Simulation summary

Task: estimate the PBEsol result for zinc blende GaN co-doped with 8.33% Mg and 4.17% Ta on the cation sites (zero stress, one Ga42Mg4Ta2N48 special quasirandom structure (SQS)) (remark: not checked against measurements).
Answer: energy relative to the wurtzite phase 49.8 meV per formula unit

Task: estimate the HSE06 on r²SCAN+rVV10 geometries result for rock-salt AlN co-doped with 8.33 at.% In and 8.33 at.% La (cation basis) (zero stress, one Al40In4La4N48 special quasirandom structure (SQS)) (remark: the same calculation in r2SCAN+rVV10 missed its lab check).
Answer: energy relative to the wurtzite phase 507.3 meV per formula unit

Q: What does LDA give for layered hexagonal (held flat) AlN with Mg on 25% of the cation sites and Hf on 25% of the cation sites, with the dopants filling whole columns along c (Al24Mg12Hf12N48 periodic cell, no epitaxial constraint, relaxed lattice) (remark: not checked against measurements)?
A: The energy relative to the wurtzite phase is 24.5 meV per formula unit.

Q: What does r²SCAN+rVV10 give for layered hexagonal (held flat) GaN with Be on 4.17% of the cation sites and Sn on 4.17% of the cation sites (stress-free, one quasi-random Ga44Be2Sn2N48 cell) (remark: not checked against measurements)?
A: The energy relative to the wurtzite phase is 465.3 meV per formula unit.